Simulation summary

Task: estimate the LAK on r²SCAN geometries result for an In atom (bonded to 5 O; 3.89 Å from the defect) at an O vacancy holding two H (charge 0; as two H on metals; the missing O was bonded to 2 In and 1 Ga; nearest metals Ga at 1.7 Å, In at 2.0 Å, In at 2.4 Å, Ga at 3.3 Å and Zn at 3.8 Å) in InGaZnO4 in a low-density amorphous state at 4.75 g/cm³ (remark: such values missed their lab check, which had only other elements; a learned potential made the glass).
Answer: QCC C_Q for In-115 224 MHz

Q: What does LAK on r²SCAN geometries give for an In atom (bonded to 5 O; 3.54 Å from the defect) at an O vacancy (charge 0; the missing O was bonded to 2 In and 1 Zn; nearest metals In at 1.3 Å, In at 2.2 Å, Zn at 2.8 Å, Ga at 3.2 Å and In at 3.5 Å) in amorphous multicomponent oxide with In, Ga and Zn cations in a mole ratio of 3:1:1 (remark: such values missed their lab check, which had only other elements; a learned potential made the glass; includes a lasting rearrangement of the glass)?
A: The QCC C_Q for In-115 is 251 MHz.

Task: estimate the LAK on r²SCAN geometries result for an In atom (bonded to 5 O; 3.87 Å from the defect) (the higher in coupling of 2 such) at an O vacancy (charge 0; the missing O was bonded to 1 In and 2 Ga; nearest metals Ga at 1.4 Å, In at 1.9 Å, Ga at 2.0 Å, In at 3.5 Å and In at 3.6 Å) in amorphous multicomponent oxide with In, Ga and Zn cations in a mole ratio of 4:1:1 (remark: such values missed their lab check, which had only other elements; a learned potential made the glass; the sign means little, as η is near 1).
Answer: QCC C_Q for In-115 383 MHz

Q: What does HSE06 on r²SCAN geometries give for an In atom (bonded to 5 O; 3.29 Å from the defect) at an O vacancy holding one H (charge -1; as H on metal; the missing O was bonded to 2 In, 1 Ga and 1 Zn; nearest metals In at 1.8 Å, In at 1.9 Å, In at 2.7 Å, In at 3.3 Å and Ga at 3.6 Å) in amorphous In-Ga-Zn oxide (In:Ga:Zn = 5:1:3) (remark: such values missed their lab check, which had only other elements; a learned potential made the glass; it may ionize in a larger cell; metals trap two of the electrons, and in HSE06 such forms are almost never as stable as charge +1)?
A: The QCC C_Q for In-115 is -218 MHz.

Q: What does r²SCAN give for an In atom (bonded to 6 O; to 5 O without the defect; 3.42 Å from the defect) at an O vacancy holding one H (charge +1; as H on metal; the missing O was bonded to 4 In; nearest metals In at 1.8 Å, In at 2.6 Å, In at 2.6 Å, In at 3.6 Å and In at 3.6 Å) in am-In2O3 (remark: such values missed their lab check, which had only other elements; a learned potential made the glass; includes a lasting rearrangement of the glass)?
A: The QCC C_Q for In-115 is 345 MHz and the EFG asymmetry parameter η is 0.19.

Task: estimate the r²SCAN result for an In atom (bonded to 6 O; 2.34 Å from the defect) at interstitial H (charge +1; as a hydroxyl; nearest metals In at 2.3 Å, Zn at 2.5 Å, In at 2.6 Å, In at 2.6 Å and In at 2.9 Å) in amorphous In-Zn oxide (In:Zn = 1:1) (remark: such values missed their lab check, which had only other elements; a learned potential made the glass).
Answer: QCC C_Q for In-115 -105 MHz and EFG asymmetry parameter η 0.08

Task: estimate the HSE06 on r²SCAN geometries result for an In atom (neighbours O at 2.13, 2.13, 2.20, 2.23 and 2.34 Å; H at 1.84 Å; nearest metal Ga at 3.03 Å; 1.84 Å from the defect) at interstitial H (charge -1; as H on metal; nearest metals In at 1.8 Å, Ga at 2.1 Å, Ga at 3.1 Å, Ga at 3.4 Å and Ga at 3.7 Å) in amorphous In-Ga oxide (In:Ga = 1:2) (remark: such values missed their lab check, which had only other elements; a learned potential made the glass; usually not the lowest form at this charge; the sign means little, as η is near 1).
Answer: QCC C_Q for In-115 267 MHz and EFG asymmetry parameter η 0.88

Task: estimate the LAK on r²SCAN geometries result for an In atom (bonded to 6 O at 2.08 to 2.33 Å) in amorphous In-Ga-O with In:Ga = 1:1 (defect-free, quenched sample 4) (remark: such values missed their lab check, which had only other elements; a learned potential made the glass).
Answer: QCC C_Q for In-115 -166 MHz

Task: estimate the LAK on r²SCAN geometries result for an In atom (with a share of the trapped electrons; neighbours O at 2.16, 2.23, 2.27, 2.31 and 2.44 Å; nearest metal Zn at 2.71 Å; 1.89 Å from the defect) at an O vacancy (charge 0; the missing O was bonded to 2 In and 1 Zn; nearest metals Zn at 1.7 Å, In at 1.9 Å, In at 2.1 Å, In at 3.3 Å and Zn at 3.5 Å) in amorphous multicomponent oxide with In, Ga and Zn cations in a mole ratio of 2:1:3 (remark: such values missed their lab check, which had only other elements; a learned potential made the glass; it may ionize in a larger cell).
Answer: QCC C_Q for In-115 235 MHz and EFG asymmetry parameter η 0.82

Task: estimate the LAK on r²SCAN geometries result for an In atom (bonded to 6 O at 2.10 to 2.22 Å) in amorphous multicomponent oxide with In, Ga and Zn cations in a mole ratio of 10:1:1 (defect-free, quenched sample 4) (remark: such values missed their lab check, which had only other elements; a learned potential made the glass).
Answer: QCC C_Q for In-115 145 MHz

Task: estimate the r²SCAN result for an In atom (bonded to 6 O; to 5 O without the defect; 2.41 Å from the defect) at interstitial H (charge +1; as a hydroxyl; nearest metals Zn at 2.3 Å, Zn at 2.4 Å, In at 2.4 Å, Zn at 2.4 Å and In at 2.8 Å) in amorphous In-Zn-O with In:Zn = 1:2 (remark: such values missed their lab check, which had only other elements; a learned potential made the glass).
Answer: QCC C_Q for In-115 173 MHz and EFG asymmetry parameter η 0.45

Task: estimate the r²SCAN result for an In atom (bonded to 6 O at 2.13 to 2.43 Å) in amorphous In-Ga-O with In:Ga = 3:1 (defect-free, quenched sample 3) (remark: such values missed their lab check, which had only other elements; a learned potential made the glass).
Answer: QCC C_Q for In-115 115 MHz and EFG asymmetry parameter η 0.74

Q: What does LAK on r²SCAN geometries give for an In atom (bonded to 5 O; 3.78 Å from the defect) at an O vacancy holding one H (charge -1; as H on metal; the missing O was bonded to 1 In and 2 Ga; nearest metals In at 1.6 Å, Ga at 1.7 Å, Ga at 2.0 Å, Zn at 3.4 Å and In at 3.8 Å) in amorphous multicomponent oxide with In, Ga and Zn cations in a mole ratio of 1:2:1 (remark: such values missed their lab check, which had only other elements; a learned potential made the glass; metals trap two of the electrons, and in HSE06 such forms are almost never as stable as charge +1)?
A: The QCC C_Q for In-115 is -245 MHz.

Task: estimate the HSE06 on r²SCAN geometries result for an In atom (bonded to 5 O; to 6 O without the defect; 2.40 Å from the defect) at an O vacancy (charge 0; the missing O was bonded to 3 In and 1 Ga; nearest metals Ga at 1.8 Å, In at 2.0 Å, In at 2.4 Å, In at 2.5 Å and Ga at 3.5 Å) in amorphous multicomponent oxide with In, Ga and Zn cations in a mole ratio of 2:1:2 (remark: such values missed their lab check, which had only other elements; a learned potential made the glass).
Answer: QCC C_Q for In-115 -205 MHz

Q: What does LAK on r²SCAN geometries give for an In atom (bonded to 5 O; 3.34 Å from the defect) at an O vacancy holding two H (charge +2; as one H on metal and a hydroxyl; the missing O was bonded to 3 In; nearest metals In at 2.0 Å, In at 2.3 Å, In at 2.6 Å, In at 2.9 Å and In at 3.3 Å) in amorphous multicomponent oxide with In, Ga and Zn cations in a mole ratio of 5:1:6 (remark: such values missed their lab check, which had only other elements; a learned potential made the glass)?
A: The QCC C_Q for In-115 is -119 MHz.

Q: What does r²SCAN give for an In atom (bonded to 5 O at 2.04 to 2.20 Å) in amorphous multicomponent oxide with In, Ga and Zn cations in a mole ratio of 4:2:3 (defect-free, quenched sample 3) (remark: such values missed their lab check, which had only other elements; a learned potential made the glass)?
A: The QCC C_Q for In-115 is -200 MHz and the EFG asymmetry parameter η is 0.88.

Task: estimate the LAK on r²SCAN geometries result for an In atom (bonded to 5 O; 2.74 Å from the defect) at interstitial H (charge +1; as a hydroxyl; nearest metals Ga at 2.5 Å, In at 2.7 Å, Ga at 2.8 Å, Zn at 2.8 Å and In at 2.9 Å) in amorphous multicomponent oxide with In, Ga and Zn cations in a mole ratio of 2:2:1 (remark: such values missed their lab check, which had only other elements; a learned potential made the glass; the sign means little, as η is near 1).
Answer: QCC C_Q for In-115 261 MHz

Q: What does r²SCAN give for an In atom (bonded to 5 O at 2.03 to 2.50 Å) in amorphous multicomponent oxide with In, Ga and Zn cations in a mole ratio of 1:1:2 (defect-free, quenched sample 1) (remark: such values missed their lab check, which had only other elements; a learned potential made the glass)?
A: The QCC C_Q for In-115 is -208 MHz and the EFG asymmetry parameter η is 0.77.

Task: estimate the r²SCAN result for an In atom (bonded to 5 O and 1 H; to 5 O without the defect; 1.99 Å from the defect) at an O vacancy holding one H (charge -1; as H on metal; the missing O was bonded to 3 In and 1 Zn; nearest metals In at 1.8 Å, In at 2.0 Å, Zn at 2.1 Å, In at 3.2 Å and In at 3.4 Å) in amorphous In-Zn oxide (In:Zn = 2:1) (remark: such values missed their lab check, which had only other elements; a learned potential made the glass; it may ionize in a larger cell; metals trap two of the electrons, and in HSE06 such forms are almost never as stable as charge +1; includes a lasting rearrangement of the glass).
Answer: QCC C_Q for In-115 -156 MHz and EFG asymmetry parameter η 0.56